Simulation summary

compound, space group, case, method, remark, "closest silicon–hafnium distance, charge state -4 [Å]", "Si displacement from the ideal lattice site, charge state -4 [Å]"
HfZrO4, P-1, "Si(O), ordered alloy, 2i site coordinated by 1 Hf, 2 Zr and 1 O, mean distance 2.20 Å", DFT-HSE06, this charge state isn't settled, 2.44, 1.34